Calculated properties

formula & symmetry & system & functional & remark & result \\
\hline
NiMoAs & P6̄2m & substitutional P impurity at the As site (PAs) (3-fold site), 1/9 substitution & SG4 & doubtful: it includes the strain energy of another functional's geometry & ΔE_sub -1.12 eV \\
Sc₂YN₃ & P2₁/m & - & DFT-PBEsol & without LO-TO splitting & maximum zone-center phonon frequency (no LO-TO splitting) 621 cm⁻¹ \\
Mo₈W & I4/mmm & - & DFT-r2SCAN & - & unit cell dimension a 9.458 Å; c-axis length 3.154 Å; mass per unit volume 11.20 g/cm^3; mean nearest-neighbour (NN) spacing 2.730 Å; minimum distance between any two atoms 2.729 Å \\
InAgP₂Se₆ & P3̄1c & freestanding sheet, 4-layer & mBEEF & - & hole conductivity effective mass (directional harmonic mean) 0.982 m0 \\
Ba2ScRuO6 & Fm-3m & neutral Sc interstitial, 30-atom cell, from the pure elements & DFT-PBEsol & not the ground state; doubtful: the cell isn't fully relaxed & formation energy -1.38 eV \\
Al₂MgBaSi(100) surface & Imm2 & 9.0 Å thick layer & DFT-r2SCAN & - & density of states N(E) averaged over approximately E_F ± 0.2 eV 0.301 states/eV per atom \\
GaIrYLa & - & (010) surface slab, thickness t ≈ 10 Å (ordered-cell indices), Al substitution at the outermost Ga sites & DFT-PBEsol & - & work function Φ 3.02 eV \\
NiCo₃(112̄0) surface & R3̄m & 3.7 Å thick layer & vdW-DF-C09 & - & density of states N(E) averaged over approximately E_F ± 0.2 eV 1.503 states/eV per atom; spin polarization near E_F -77.51 %; largest local magnetic moment (spin contribution) 1.890 μB \\
CrNb₅ & Cmmm & neutral H at an interstitial site (Hᵢ), supercell size: 24 atoms & r²SCAN+rVV10 & - & density of states N(E) averaged over approximately E_F ± 0.4 eV 1.096 states/eV per atom \\
PuO2 & Fm-3m & neutral Li interstitial, 24-atom cell, O-rich & DFT-HSE06 & doubtful: it includes the strain energy of another functional's geometry & formation energy -4.39 eV \\
Zr₂S₃(010) surface & C2/m & 21.4 Å thick layer & r²SCAN+SOC & - & density of states N(E) averaged over approximately E_F ± 0.2 eV 0.368 states/eV per atom \\
GaMo₄GeC₂(112̄0) surface & P6̄m2 & 7.7 Å thick layer & DFT-r2SCAN & - & surface energy 2.16 J/m2 \\